DFT results

LDA predicts that rhombohedral Co3NiGe4 (R3) (-1.6% isotropic strain within the (0001) plane) (remark: doubtful: the k-mesh, or the interpolation on it, may be too coarse) has a density of states within about 0.2 eV of the Fermi level of 0.426 states/eV per atom. r2SCAN gives rhombohedral ScBiFe2O6 (R3) a largest spin moment on one atom of 3.957 μB. PET-OMat-S+D3(BJ) (machine-learned potential) predicts that wurtzite InAs (-3% (0001) biaxial strain, out-of-plane dimension fixed) has a lowest optical phonon at the zone centre (negative if imaginary) of 25.53 cm⁻¹. LDA gives GeSi6 (R3m) (+2% biaxial strain in the (0001) plane, other dimensions held) a mean electron mass of 0.28 electron masses. LDA predicts that an atomically thin sheet of Sb2SeTe2 (+2.4% equibiaxial in-plane strain) has a lowest optical phonon at the zone centre (negative if imaginary) of 50.08 cm⁻¹. PBE predicts that tetragonal La2Cr7Ni (I41md) has an energy of formation of 0.37 eV per atom. PBE gives a sheet of MoSe2 (-0.5% uniaxial strain along a shortest lattice vector) a lowest optical phonon at the zone centre (negative if imaginary) of 162.3 cm⁻¹. r2SCAN gives Ta4VCN4 (Cm) (+3% uniaxial strain along [001], other dimensions held) a mean distance to the nearest neighbour of 2.189 Å, a shortest distance from C to its first shell of neighbours of 2.191 Å and a longest distance from C to its first shell of neighbours of 2.245 Å. LDA predicts that NbWS4 (P-6m2) (-1% biaxial strain in the (0001) plane) has a density of states within about 0.2 eV of the Fermi level of 0.407 states/eV per atom, an energy relative to the unstrained cell of 3.357 meV/atom and a mean in-plane stress, positive in tension of -2.935 GPa. LDA gives monoclinic Hf3ZrS6Se2 (Pm) (+4.5% (001) biaxial strain, out-of-plane dimension fixed) a mean electron mass of 0.57 electron masses. WC predicts that Ag3Al5 (P4/mmm) (+3% biaxial strain in the (001) plane, other dimensions held) has a density of states within about 0.2 eV of the Fermi level of 0.344 states/eV per atom. LDA predicts that h-BN (P63/mmc) (+1.5% uniaxial strain along [0001]) has a mean electron mass of 0.53 electron masses. PBEsol gives OsSbSe (P21/c) (+1.6% biaxial strain in the (001) plane) a calculated band gap of 1.04 eV. As measured, Ag (Fm-3m) has a Poisson's ratio of 0.367 (fcc), a longitudinal speed of sound of 3.7 km/s, a transverse speed of sound of 1610 m/s, or 1.61 km/s (298 K) and a Debye temperature of 225 K (fcc). PBEsol gives Ag a Poisson's ratio (Hill average) of 0.367, a longitudinal speed of sound in a polycrystal of 3.923 km/s, a transverse speed of sound in a polycrystal of 1.800 km/s and an elastic Debye temperature of 236.7 K. PBEsol gives monoclinic Cd3TeO6 a mean electron mass of 0.17 electron masses. AM05 gives orthorhombic VS2 (Pbcn) (remark: doubtful: it includes the strain energy of another functional's geometry) an energy of formation of -0.88 eV per atom.